DFT results

Cs2PaNp3O12 [P-1]
functional: DFT-r2SCAN
hole mass (along c): 6.6 m_e

Ba3MgTiWO9 [No. 186]
functional: DFT-r2SCAN
hole mass (in the ab plane): 3.2 m_e
hole mass (along c): 3.6 m_e

BaTmAgSe3 [No. 63]
functional: r2SCAN+rVV10
hole mass (along a): 0.34 m_e
hole mass (along c): 0.94 m_e
hole mass (along b): 1.2 m_e

BiCrF6 [No. 148]
functional: r2SCAN+U
hole mass (in the ab plane): 3.9 m_e
hole mass (along c): 3.0 m_e

KHg2SeBr8 [No. 2]
functional: r2SCAN+rVV10
hole mass (at 17° from [110]): 0.87 m_e
hole mass (at 24° from [1−11]): 4.9 m_e
hole mass (at 12° from the normal to the ab plane): 16 m_e

C14H15N3O [No. 4]
functional: r2SCAN+rVV10
hole mass (at 8° from the normal to the ab plane): 1.9 m_e
hole mass (at 8° from a): 17 m_e

Sr2AlWO6 [No. 139]
functional: r2SCAN+U
hole mass (in the ab plane): 2.0 m_e
hole mass (along c): 43 m_e

AgScTe2 [No. 166]
functional: r2SCAN+rVV10
hole mass (in the ab plane): 0.18 m_e
hole mass (along c): 0.74 m_e